1. Nb4Co6SiGe in P-3m1, 1 + 1 superlattice: OFR2 (remark: doubtful: it includes the strain energy of another functional's geometry) formation energy -0.4 eV/atom
2. MnCo3 in P4/mmm: r2SCAN meta-GGA (remark: doubtful: it includes the strain energy of another functional's geometry) formation energy -0.1 eV/atom
3. ordered ScTe0.5S0.5 in R3m: r2SCAN meta-GGA formation energy -1.7 eV/atom
4. zircon scandium orthovanadate: r2SCAN meta-GGA formation energy -3.2 eV/atom
5. Nb4Te4SeS in P2/m, 2 + 2 superlattice: GAM (remark: doubtful: it includes the strain energy of another functional's geometry) formation energy -0.2 eV/atom
6. HfTiCu3 in P4mm, 1 + 1 superlattice: vdW-DF2 (remark: doubtful: it includes the strain energy of another functional's geometry) formation energy -0.1 eV/atom
7. hexagonal lutetium sesquioxide: DFT (PBEsol) formation energy -3.5 eV/atom; vs observed: Lu2O3 (Ia-3): formation enthalpy -1878.2 kJ/mol (298.15 K)
8. antiperovskite Ti3TlN: DFT (PBEsol) formation energy -0.9 eV/atom
9. LaPdAl2 in Cmcm: r²SCAN-L (remark: doubtful: it includes the strain energy of another functional's geometry) formation energy -0.7 eV/atom
10. ordered Ta0.5Nb0.5Mo3 in P4/mmm, 2 + 2 superlattice: DFT (PBEsol) formation energy -0.1 eV/atom
11. VMoWSi3C6 in P3m1, 2 + 2 superlattice: DFT-LDA (remark: doubtful: it includes the strain energy of another functional's geometry) formation energy 0.2 eV/atom
12. ordered Hf0.5Ti0.5Pd3 in P4/mmm, 1 + 1 superlattice: HSE06 hybrid DFT (remark: doubtful: it includes the strain energy of another functional's geometry) formation energy -0.9 eV/atom
13. K4Sn2Ge2As2SbP in Pm, 2 + 2 superlattice: SevenNet-l3i5 (machine-learned potential) formation energy -0.3 eV/atom
14. Zr4Ta2BiSb in P4/mmm, 1 + 1 superlattice: DFT (PBEsol) formation energy -0.3 eV/atom
15. MnFeCo in Cmmm, 1 + 1 superlattice: DFT (PBEsol) formation energy 0.1 eV/atom
16. PtCo3 in Pm-3m: r²SCAN-L (remark: doubtful: it includes the strain energy of another functional's geometry) formation energy 0.0 eV/atom
17. AgHfZrPd in P4mm: r2SCAN meta-GGA formation energy -0.4 eV/atom
18. Ta8CuAuGa2 in P422, 1 + 1 superlattice: r2SCAN meta-GGA formation energy -0.1 eV/atom
19. ordered ZrSi0.5Ge1.5 in Amm2: PET-MAD-S 1.6 (machine-learned potential) formation energy -0.3 eV/atom
20. YPtNiIn in P63mc: HSE06 hybrid DFT (remark: doubtful: it includes the strain energy of another functional's geometry) formation energy -0.8 eV/atom
21. AuPO2 in Pm: RPA@r²SCAN formation energy -1.1 eV/atom
22. Cu3Ni3Sn2 in P-6m2, 1 + 1 superlattice: PET-OMat-S (machine-learned potential) formation energy -0.1 eV/atom
23. TaVMo2Mn2Ge2 in P-4m2, 2 + 2 superlattice: PET-OMat-S (machine-learned potential) formation energy -0.1 eV/atom
24. La2CuAuIn2Ga4 in Pmm2, 2 + 2 superlattice: DFT (PBEsol) formation energy -0.6 eV/atom
25. La2CoPdGe4Si2 in P4mm, 1 + 1 superlattice: DFT (PBEsol) formation energy -0.7 eV/atom
26. Sc4Hf2TlIn in P4/mmm, 1 + 1 superlattice: PET-OMat-S (machine-learned potential) formation energy -0.2 eV/atom
27. D022 niobium trialuminide: r2SCAN meta-GGA formation energy -0.5 eV/atom
28. A15 V3Sn: r2SCAN meta-GGA formation energy -0.1 eV/atom; vs observed: formation enthalpy -66.9 kJ/mol (cubic, 298 K)
29. Ni2Al in I4/mcm: r2SCAN meta-GGA formation energy -0.2 eV/atom
30. Sr2OTe in P4/nmm: GAM formation energy -1.9 eV/atom
31. CoSeS in Pmn21: r2SCAN meta-GGA formation energy -0.4 eV/atom
32. SrY2Se2S2 in P2/m, 1 + 1 superlattice: PET-MAD-S 1.6+D3(BJ) (machine-learned potential) formation energy -2.4 eV/atom